First-principles data

| Crystal | Space group | Case | Functional | Result |
|---|---|---|---|---|
| epsilon-Ag3Sn | Pmmn, no. 59 | +1% biaxial strain parallel to (100) | HSE | density of states within about 0.2 eV of the Fermi level 0.237 states/eV per atom; energy relative to the unstrained cell 1.591 meV/atom; mean in-plane stress, positive in tension 1.239 GPa |
| MoIr3Pt4 | I4/mmm | - | LAK | density of states within about 0.2 eV of the Fermi level 1.119 states/eV per atom |
| ZrMoS2Te2 | P-6m2, no. 187 | fixed TiMoS2Te2 cell | optPBE-vdW | density of states within about 0.2 eV of the Fermi level 0.730 states/eV per atom |
| Co2AgSn4 | R-3m, no. 166 | - | r²SCAN | density of states within about 0.2 eV of the Fermi level 0.508 states/eV per atom; shear modulus (Hill average) 43.92 GPa; Young's modulus (Hill average) 114.4 GPa; elastic constant C11 152.0 GPa; elastic constant C12 71.03 GPa; elastic constant C13 63.38 GPa |
| VCo | Pm-3m, no. 221 | - | DFT-LDA | density of states within about 0.2 eV of the Fermi level 1.476 states/eV per atom; mean Fermi velocity 2.449 10⁵ m/s; spin polarisation near the Fermi level 28.85 %; largest spin moment on one atom 1.054 μB; magnetocrystalline anisotropy (positive for an easy axis) 0.000 meV/atom; magnetocrystalline anisotropy per volume (positive for an easy axis) 0.000 MJ/m³ |
| BaCa2Ag2Ga2 | R-3m, no. 166 | - | LDA+SOC | density of states within about 0.2 eV of the Fermi level 0.836 states/eV per atom |
| RhIn2 | Fm-3m | - | HSEsol | density of states within about 0.2 eV of the Fermi level 0.421 states/eV per atom; mean Fermi velocity 10.59 10⁵ m/s |
| Mg3La3NiPd2 | P-62m, no. 189 | under biaxial strain of +2% in the (10-10) plane, other dimensions fixed | GGA-PBEsol | density of states within about 0.2 eV of the Fermi level 0.785 states/eV per atom; energy relative to the unstrained cell 7.845 meV/atom; mean in-plane stress, positive in tension 2.642 GPa |
| Mo2ZnC | R-3m, no. 166 | - | GGA-PBEsol | density of states within about 0.2 eV of the Fermi level 0.724 states/eV per atom; mean Fermi velocity 3.676 10⁵ m/s |
| Fe5Si | P-62m, no. 189 | +1% biaxial strain parallel to (0001) | BLYP | density of states within about 0.2 eV of the Fermi level 1.227 states/eV per atom; spin polarisation near the Fermi level -54.34 %; largest spin moment on one atom 2.412 μB |
| BaMgAg2Al | I-4m2, no. 119 | - | vdW-DF-cx | density of states within about 0.2 eV of the Fermi level 0.550 states/eV per atom |
| MoRu3 | Pmm2, no. 25 | +2% [010] uniaxial strain | BLYP | density of states within about 0.2 eV of the Fermi level 0.951 states/eV per atom; mean Fermi velocity 4.588 10⁵ m/s |
| Hf5Ga2B3 | R-3m, no. 166 | fixed Hf5Ga2C3 cell | GGA-PBEsol | density of states within about 0.2 eV of the Fermi level 0.588 states/eV per atom |
| Fe3Pt2Pd3 | P-4m2, no. 115 | - | DFT-LDA | density of states within about 0.2 eV of the Fermi level 0.976 states/eV per atom; spin polarisation near the Fermi level -47.43 %; largest spin moment on one atom 2.998 μB |
| VW5Sn2 | P-4m2, no. 115 | - | revTPSS | density of states within about 0.2 eV of the Fermi level 0.551 states/eV per atom |
| hexagonal WC | - | +1.2% [1-100] uniaxial strain | HSE | density of states within about 0.2 eV of the Fermi level 0.092 states/eV per atom; energy relative to the unstrained cell 3.150 meV/atom; uniaxial stress, positive in tension 8.214 GPa |